Calculated properties

According to LDA on rescaled PBEsol geometries, the (5 5 -2) face of Mo in Im-3m (unreconstructed (110) vicinal) (remark: not checked against measurements) has a workfunction of 4.4 eV. At the DFT-r2SCAN level, a Zn atom (bonded to 4 O; 3.58 Å from the defect) at an O vacancy holding one H (charge +1; as H on metal; the missing O was bonded to 2 In and 1 Ga; nearest metals Ga at 2.0 Å, In at 2.1 Å, In at 2.7 Å, Ga at 3.0 Å and Zn at 3.3 Å) in amorphous InGaZnO4 with a low mass density of 5.53 g cm⁻³ (remark: not checked against measurements; a learned potential made the glass; without the cell's charged background, about 0.2 eV higher per unit of positive charge; with the core hole its sign may differ) shows an initial-state Zn 1s binding energy relative to the average for zinc in the defect-free film of 0.11 eV and an initial-state chemical shift of the Zn 1s XPS binding energy from the same atom's defect-free value of -0.01 eV. At the r2SCAN + dilute-defect thermodynamics level, a vacant molybdenum site in Mo3Si in Pm-3n (remark: not checked against measurements) shows an effective energy of formation of the defect at low temperature, stoichiometric crystal of 2.11 eV. At the HSE06 on r2SCAN geometries level, an O vacancy holding two H (charge +1; as two H on metals; the missing O was bonded to 2 In and 2 Zn; nearest metals Zn at 2.1 Å, In at 2.3 Å, In at 2.5 Å, In at 3.0 Å and Zn at 3.3 Å) in amorphous In-Zn oxide (In:Zn = 2:1) (remark: not checked against measurements; a learned potential made the glass; the structure isn't a minimum in HSE06; this form is never the stable one in HSE06) shows a standard deviation of the full EPR spectrum due to In, Ga and H hyperfine splittings of 37.5 mT, a standard deviation of the full EPR spectrum due to In, Ga and H hyperfine splittings excluding the largest-contributing nucleus of 28.6 mT and a spin-density participation ratio normalised to a cell of about 170 atoms of 0.122. At the rev-vdW-DF2//r2SCAN+rVV10 level, WF6/β-Si3N4(0001) (clean surface) (coverage 0.67 per nm², reacted: split into WF4 (on N and Si) and 2 × F (on Si), 2 W-F bonds opened) (remark: not checked against measurements; the surface is metastable, as it has a lower form) shows a reactive adsorption energy from the gas (negative if exothermic) of -5.87 eV. According to PBE0-D3(BJ)//ωB97X-D3(BJ), gaseous InClI2 (name: chlorodiiodoindium) (remark: not checked against measurements) has an ionization energy without geometry relaxation of 9.57 eV, an adiabatic IP of 9.37 eV and an adiabatic electron affinity EA_ad of 2.45 eV. At the rev-vdW-DF2//r2SCAN+rVV10 level, the reaction O-SiMe3* + ZrCp(NMe2)3 → O-Zr(C5H5)(NMe2)2* + SiMe3(NMe2) (inhibitor's displacement; following O-H* + SiMe3(NMe2) → O-SiMe3* + HNMe2; the grafted Si is bonded to one O of the surface) on α-cristobalite SiO2(101) with 4.9 single silanols per nm² (1.63 nm² cell) (remark: not checked against measurements) shows an energy of adsorption before reaction, with negative values for bound states of -1.04 eV, a reaction energy with both reactants and products at infinite separation of -0.63 eV, an energy of reaction from isolated reactants to isolated products, at the best site identified of -0.75 eV and an energy of reaction from isolated reactants to adsorbed products, before any product desorbs of 0.45 eV. According to CCSD(T) with measured sublimation enthalpies, the reaction IrH(PF3)4(g) + 23/2 H2(g) → Ir(s) + 4 PH3(g) + 12 HF(g) has a 298 K reaction enthalpy of 7.87 eV. At the HSE06-D3(BJ)//r2SCAN+rVV10 level, the etch step (*Ge)2(*SiCl)SiCl + Cl(g) → (*Ge)2SiCl2 + *SiCl• (Cl• breaking the Si-Si dimer bond; Ge in place of two of the site's Si neighbours) on Si(100) 2×1 with both atoms of every dimer bearing one Cl (A = 1.18 nm² per surface cell) (remark: this method missed its lab check on barriers; a structure isn't fully relaxed; its electronic state is in doubt; other bonds change too; semilocal DFT tends to lower or remove radicals' barriers; the etchant has already bound at the start; the path was followed in a higher electronic state; the saddle may be that of another motion) shows an activation energy barrier, intermediate as reference of 0.62 eV and a highest overall barrier between any state and a later state on the energy profile of 0.62 eV. At the r2SCAN+rVV10//rev-vdW-DF2 level, OH* + * → H* + O* on Rh(111), with * a surface site (remark: the same calculation in rev-vdW-DF2 missed its lab check; the slab's lower magnetic state isn't used) shows a barrier height from the adsorbed reactant to the transition state of 1.11 eV. According to r2SCAN+rVV10//rev-vdW-DF2, the reaction W(Cp)* + H* → W* + CpH* on W(110) (remark: this method puts whole depositions too far uphill) has a reaction energy for separately adsorbed reactants and products of 0.66 eV. At the rev-vdW-DF2 level, Rh(acac)(CO)2 adsorbed on Si-terminated MnP-type RhSi(011) (axes b < a < c) (acac: acetylacetonate) shows a minimum adsorbate–surface Rh–Si distance of 2.35 Å, a shortest bond from adsorbate Rh to surface Rh of 2.71 Å, a minimum adsorbate–surface O–Si distance of 1.71 Å, a minimum adsorbate–surface C–Rh distance of 2.03 Å, a longest intra-adsorbate C-C bond length of 1.50 Å and a d(Rh–O) in the adsorbate of 2.25 Å. At the RPBE on rescaled rev-vdW-DF2 geometries level, Ge substituting for one Al atom in the top layer of Al/Sc-terminated Al3Sc(111) (remark: the same calculation in rev-vdW-DF2 missed its lab check on pure metals) shows a substitutional energy of Ge at the Al site (μ_Ge and μ_Al from the pure solids) of -0.46 eV and an E_seg (vs. equivalent site 4.9 Å deep, negative when this site is preferred) of -0.54 eV. According to r2SCAN-D4/SMD//B3LYP-D4, the wet chemical oxidation of the Ge-Si bond in SiGe (cluster model GeHF2-SiH3) by HO2⁻ in water (stepwise oxidative pathway, 1 M etchant, 3 added explicit waters) (remark: this method missed its lab check) has a ΔG(separated reactants → reactant complex) at 25 °C of 12.5 kJ mol⁻¹, a Gibbs free energy of the first intermediate (adduct) relative to the separated reactants at 25 °C of -32.1 kJ mol⁻¹, a Gibbs energy of the second transition state relative to the separated reactants (Si-O forms, Ge-Si breaks and Ge-O breaks, 25 °C) of 5.8 kJ/mol, a Gibbs energy of the second reaction intermediate referenced to the infinitely separated reactants (after bond scission, with no group in its place, 25 °C) of -45.6 kJ mol⁻¹, a Gibbs energy of the third transition state relative to the separated reactants (Ge-O forms and O-O breaks, 25 °C) of -29.6 kJ/mol and a G(product complex) − G(separated reactants) at 25 °C of -502.2 kJ mol⁻¹. According to scalar-relativistic r2SCAN, an isolated pair of neutral Al and Rh atoms (lowest electronic state found) has a highest occupied molecular orbital (HOMO) energy at r = 0.2 Å of -5.43 eV, a highest occupied molecular orbital (HOMO) energy at r = 0.25 Å of -5.24 eV, a highest occupied molecular orbital (HOMO) energy at r = 0.3 Å of -5.08 eV, a highest occupied molecular orbital (HOMO) energy at r = 0.35 Å of -4.92 eV, a highest occupied molecular orbital (HOMO) energy at r = 0.4 Å of -4.35 eV and a highest occupied molecular orbital (HOMO) energy at r = 0.45 Å of -4.21 eV. At the LAK on r2SCAN geometries level, a Zn atom (bonded to 4 O; 3.52 Å from the defect) at interstitial H (charge -1; as H on metal; nearest metals Ga at 1.7 Å, In at 1.9 Å, In at 3.0 Å, Ga at 3.0 Å and In at 3.2 Å) in amorphous In-Ga-Zn oxide (In:Ga:Zn = 2:1:2) (remark: such values missed their lab check; a learned potential made the glass; usually not the lowest form at this charge) shows a C_Q(⁶⁷Zn) of 18.2 MHz. At the DFT (LDA) level, anatase TiO2:In,Ta (2 In and 2 Ta at Ti sites, 8-formula-unit cell) (lowest-energy config. found, stress = 0, SG P-1, ideal anatase axes, a ≤ b) (remark: the same calculation in r2SCAN+rVV10 missed its lab check) shows a soft-mode wavenumber along a of 110 cm^-1, a soft-mode wavenumber along b of 44 cm^-1, a soft-mode wavenumber along c of 351 cm^-1, a Δε_soft/ε_ion along a of 0.60, a soft-mode fraction of the ionic dielectric constant along b of 0.26 and a c-axis soft-mode contribution normalized to the c-axis ionic dielectric constant of 0.15. According to B2GP-PLYP-D3(BJ)//ωB97X-D3(BJ), InCl3⁻ formation from gaseous InCl3(PH3) by electron-induced dipolar dissociation with loss of PH3⁺ (remark: not checked against measurements) has a thermodynamic threshold (T = 0 K) of 8.04 eV. According to binary-encounter-Bethe (BEB) theory on Hartree-Fock orbitals with an ωB97M-V threshold, gaseous NbF5(OH2) (name: aquapentafluoroniobium) (remark: not checked against measurements; its ionization threshold is unsure; Hartree-Fock's electronic state may differ from DFT's) has a total cross section for ionization by electron impact at 15 eV of 0.0324 Å², a total cross section for ionization by electron impact at 20 eV of 0.672 Å², a total cross section for ionization by electron impact at 30 eV of 3.66 Å², a total cross section for ionization by electron impact at 50 eV of 7.13 Å², a total cross section for ionization by electron impact at 70 eV of 8.79 Å² and a total cross section for ionization by electron impact at 100 eV of 9.70 Å². At the ωB97M(2)//PBE0-D3(BJ) level, the gas-phase reaction GaH2Et → GaH2 + Et (remark: not checked against measurements) shows a bond strength as the dissociation enthalpy at T = 298 K of 301.4 kJ mol⁻¹. According to transition-state theory on optB88-vdW//r2SCAN+rVV10, the reaction O-[C4H12NSi]* + MoO2Cl2 → O-MoOCl2(O[C4H12NSi])* at a full inhibitor layer of bis(dimethylamino)dimethylsilane (bound by SiMe2(NMe2)2 + H* → SiC4H12N* + C2H7N; 2.3 per nm²) on hydroxylated m-ZrO2(-111) surface (4.5 bridging OH/nm²) (surface cell area 1.33 nm², p = 10 Pa) (remark: not checked against measurements; from a constrained structure, not a true saddle; the reference layer relaxed to a lower form; the top may be a constrained point on the way into the layer; with estimated vibrations) has a log10 of the forward rate constant from the adsorbed state (s⁻¹) at 400 °C of -2.9. According to transition-state theory on HSE06-D3(BJ)//r2SCAN+rVV10, the reaction GeH4(g) → GeH3* + H* (dissociative adsorption) at the two atoms of one dimer (bare Si and bare Si) on clean (2×1)-reconstructed Si0.5Ge0.5(001) (lateral cell area of 2.46 nm²) (remark: r2SCAN+rVV10 missed its lab check on barriers; one random arrangement of the alloy) has a log10 r (r in s⁻¹ per free site), from the gas phase at 1 Torr and 400 °C of 3.3, a log10 r (r in s⁻¹ per free site), from the gas phase at 1 Torr and 600 °C of 3.3, a log10 r (r in s⁻¹ per free site), from the gas phase at 1 Torr and 800 °C of 3.3, a log10 r (r in s⁻¹ per free site), from the gas phase at 1 Torr and 1000 °C of 3.3, a log10 k (s⁻¹) for barrier crossing from the adsorbed state, 400 °C of 9.7 and a log10 k (s⁻¹) for barrier crossing from the adsorbed state, 600 °C of 10.3. According to RPBE + Boltzmann transport with electron-phonon scattering, B2 LuMg (remark: the same calculation in r2SCAN missed its lab check) has a resistivity due to electron-phonon scattering at 295 K of 20.4 micro-ohm cm and a carrier mean free path of the electrons at 295 K, as the ρλ product over the electron-phonon resistivity of 5.39 nm. According to ωB97X-D3(BJ), the transition state of the gas-phase protolysis Ir(acac)(CO)2 + HCOOH → Ir(HCOO)(CO)2 + Hacac (singlet path; Hacac: acetylacetone (enol), acac: acetylacetonate) has a r(Ir–O) for the bond being broken of 2.10 Å, a breaking-bond Ir-O MBO of 0.38, a r(H–O) for the bond being broken of 1.22 Å, a breaking-bond H-O MBO of 0.49, a length of the forming Ir–O bond of 2.12 Å and a Mayer bond order of the developing iridium–oxygen bond of 0.35. At the DLPNO-CCSD(T)/CBS//B3LYP-D4 plus ωB97M-V/SMD solvation with no outer waters and a literature proton hydration energy level, the uptake of Cl⁻ and H⁺ by [PtCl2(OH)4]²⁻ in water to form [PtCl3(OH)3]²⁻ with loss of H2O (remark: not checked against measurements, and ωB97M-V/SMD's mean absolute error on binding constants is 8.1 log units) shows a logarithm of the equilibrium constant (log_10 K) at 25 °C of 16.0. At the DFT-r2SCAN level, a Zn atom (bonded to 4 O; 3.69 Å from the defect) at interstitial H (charge -1; as a hydroxyl; nearest metals Zn at 2.4 Å, Zn at 2.4 Å, Ga at 3.1 Å, In at 3.4 Å and Ga at 3.4 Å) in amorphous multicomponent oxide with In, Ga and Zn cations in a mole ratio of 1:1:4 (remark: such values missed their lab check; a learned potential made the glass; metals trap two of the electrons, and in HSE06 such forms are almost never as stable as charge +1) shows a C_Q(⁶⁷Zn) of -17.2 MHz and a quadrupole asymmetry parameter η of 0.26. According to B2GP-PLYP-D3(BJ)//ωB97X-D3(BJ), the gas-phase dissociative electron attachment e⁻ + GeH2Br → GeH2 + Br⁻ (remark: not checked against measurements) has a thermodynamic threshold (T = 0 K) of -0.75 eV. At the B2GP-PLYP-D3(BJ)//ωB97X-D3(BJ) level, the gas-phase dissociation CuCp(OH2) → Cu(OH2) + Cp (remark: not checked against measurements) shows a dissociation energy at 0 K of 3.07 eV. According to r2SCAN with a full core hole, an O atom (of a hydroxyl; neighbours Zn at 2.03 Å (which has 4 O), Zn at 2.05 Å (5 O), In at 2.26 Å (5 O); H at 0.979 Å; 0.98 Å from the defect) at interstitial H (charge +1; as a hydroxyl; nearest metals Zn at 2.3 Å, Zn at 2.4 Å, Zn at 2.4 Å, In at 2.5 Å and Ga at 3.0 Å) in amorphous multicomponent oxide with In, Ga and Zn cations in a mole ratio of 4:2:3 (broadening width 1 eV, energies corrected to reproduce the experimental peak in ZnO) (remark: not checked against measurements; a learned potential made the glass) has a σ_peak (O K-edge absorption, 1st of 2 peaks) of 1.57 Mb and a σ_peak (O K-edge, 2nd of 2 peaks) of 0.47 Mb. At the B2GP-PLYP-D3(BJ)//ωB97X-D3(BJ) level, the gas-phase dissociative ionization e⁻ + CuCp(py) → CuCp + pyridine⁺ + 2 e⁻ (py: pyridine) (remark: not checked against measurements) shows a thermodynamic threshold (T = 0 K) of 10.85 eV. At the HSE06 on r2SCAN geometries level, a Ga atom (bonded to 5 O; 3.92 Å from the defect) at interstitial H (charge +1; as a hydroxyl; nearest metals In at 2.5 Å, In at 2.6 Å, Ga at 2.6 Å, In at 2.6 Å and In at 2.7 Å) in amorphous indium gallium oxide with an atomic In:Ga ratio of 2:1 (remark: such values missed their lab check; a learned potential made the glass) shows a ⁷¹Ga quadrupole coupling C_Q (eQV_zz/h) of 10.4 MHz. At the r2SCAN+rVV10 level, polar orthorhombic HfO2 (space group Pca2_1) with 6.25% of the cations replaced by Ta and 3.12% of the anions replaced by N (stress-free, Hf30Ta2O62N2 SQS supercell, one configuration) shows a volume/cation of 33.01 Å3 and a mean anion polar displacement (fluorite reference) of 0.283 Å.